DFT results

* rhombohedral antimony triiodide (space group R-3, no. 148), Li at an interstitial site (Li_{i}): r2SCAN+rVV10 with HSE06 band edges (remark: further charges may be stable) (+/0) charge transition level above the VBM 2.00 eV, (+/0) charge transition level below the CBM 0.62 eV